DFT results

[DFT-LDA] hexagonal ScBN2 [P-6m2]: electronic DOS in a window of about ±0.4 eV centered on the Fermi energy = 0.312 states/eV per atom
[GGA-PBEsol] orthorhombic CrFeB2 [Cmcm]: electronic DOS in a window of about ±0.4 eV centered on the Fermi energy = 0.692 states/eV per atom, electron spin polarization in an energy window around E_F = -18.77 %, largest local spin magnetic moment μ_spin = 1.576 μ_B
[r²SCAN] monoclinic Pd5Si2 [C2/c], at 4 GPa: electronic DOS in a window of about ±0.4 eV centered on the Fermi energy = 0.302 states/eV per atom
[HSE] monoclinic HgSnAs2 [Cm] (remark: doubtful): electronic DOS in a window of about ±0.4 eV centered on the Fermi energy = 0.120 states/eV per atom